{"formula": "freestanding (011)-oriented Hf0.5Zr0.5O2 thin film 4 cation layers thick, cut from the ferroelectric orthorhombic Pca2_1 phase", "case": "c as the polar axis, Hf layers alternating with Zr layers, 37 Å² surface cell with 1 H⁺ bound to the negative side and 1 OH⁻ to the positive side", "xc": "r2SCAN+rVV10", "remark": "not checked against measurements", "interlayer relaxation between cation layers 1 and 2 relative to the bulk (numbered from the positive polar surface) [%]": -24.4, "interlayer relaxation between cation layers 2 and 3 relative to the bulk (numbered from the positive polar surface) [%]": 14.6, "interlayer relaxation between cation layers 3 and 4 relative to the bulk (numbered from the positive polar surface) [%]": -13.1}
{"formula": "pair of neutral Cl and I atoms in vacuum", "case": "lowest-lying state found, central collision (b = 0), energy in the centre-of-mass frame", "xc": "scalar-relativistic Hartree-Fock", "remark": "not checked against measurements", "distance of closest approach at 1000 eV [angstrom]": 0.594, "distance of closest approach at 3000 eV [angstrom]": 0.3986}